Calculated properties

hexagonal Y3Mg3RhIrCu in #174 by r2SCAN -> G 31.5 GPa, Young modulus 83.6 GPa, Poisson's ratio 0.33, density 6.23 g/cc, incompressibility K 81.7 GPa, universal anisotropy factor AU 0.25
La2RhPdP2O2 in P-4m2 by r2SCAN -> G 43.0 GPa, Young modulus 113 GPa, Poisson's ratio 0.31, density 6.78 g/cc, incompressibility K 98.6 GPa, universal anisotropy factor AU 0.40
orthorhombic BaAgScTe3 in #63 by r2SCAN+rVV10 -> G 23.2 GPa, Young modulus 59.0 GPa, Poisson's ratio 0.27, density 6.15 g/cc, incompressibility K 42.9 GPa, universal anisotropy factor AU 0.48
monoclinic Y8NiAu2 in #12 by r2SCAN -> G 21.9 GPa, Young modulus 58.1 GPa, Poisson's ratio 0.33, density 6.58 g/cc, incompressibility K 55.3 GPa, universal anisotropy factor AU 1.5
hexagonal Sm3NiGaS7 in #173 by r2SCAN -> G 34.8 GPa, Young modulus 88.7 GPa, Poisson's ratio 0.27, density 5.25 g/cc, incompressibility K 65.3 GPa, universal anisotropy factor AU 0.18
orthorhombic ZrTiRh in #74 by r2SCAN -> G 71.0 GPa, Young modulus 186 GPa, Poisson's ratio 0.31, density 7.68 g/cc, incompressibility K 161 GPa, universal anisotropy factor AU 0.40
triclinic RhSi3P2 in #1 by r2SCAN -> G 87.0 GPa, Young modulus 213 GPa, Poisson's ratio 0.22, density 4.15 g/cc, incompressibility K 126 GPa, universal anisotropy factor AU 0.79
tetragonal Sr5Pd2In in #140 by r2SCAN -> G 15.5 GPa, Young modulus 39.7 GPa, Poisson's ratio 0.28, density 4.70 g/cc, incompressibility K 29.8 GPa, universal anisotropy factor AU 0.63
monoclinic Ca2Sn2Bi3 in #12 by r2SCAN+rVV10 -> G 15.5 GPa, Young modulus 41.0 GPa, Poisson's ratio 0.32, density 6.94 g/cc, incompressibility K 37.9 GPa, universal anisotropy factor AU 0.99
Hf2CoRh in P4/mmm by r2SCAN -> G 63.9 GPa, Young modulus 171 GPa, Poisson's ratio 0.33, density 13 g/cc, incompressibility K 171 GPa, universal anisotropy factor AU 0.33
hexagonal Zr4SnC2Se in #187 by r2SCAN -> G 95.9 GPa, Young modulus 235 GPa, Poisson's ratio 0.23, density 7.03 g/cc, incompressibility K 143 GPa, universal anisotropy factor AU 0.04
Y4Mg5Zr in P4/mmm by r2SCAN -> G 27.1 GPa, Young modulus 68.5 GPa, Poisson's ratio 0.26, density 3.55 g/cc, incompressibility K 47.7 GPa, universal anisotropy factor AU 3.2